Calculated properties

[LAK ΔSCF on r²SCAN geometries] amorphous InGaZnO4, O atom (of a hydroxyl; neighbours Zn at 1.95 Å (which has 4 O), Zn at 2.17 Å (4 O), In at 2.27 Å (6 O); H at 0.972 Å; 0.97 Å from the defect) at interstitial H (charge -1; as a hydroxyl; nearest metals Zn at 2.3 Å, In at 2.4 Å, Zn at 2.4 Å, Zn at 2.5 Å and Zn at 2.8 Å) (remark: a learned potential made the glass; it may ionize in a larger cell; metals trap two of the electrons, and in HSE06 such forms are almost never as stable as charge +1; includes a lasting rearrangement of the glass; without the cell's charged background, about 0.2 eV higher per unit of positive charge): O 1s chemical shift in binding energy, referenced to the average of all O sites in the defect-free film = 1.80 eV